DFT results

compound; space group; method; lowest optical phonon at the zone centre (negative if imaginary) [cm⁻¹]
ordered Ga0.5Al0.5As; P3m1, #156; PET-OMat-S (machine-learned potential); 63.08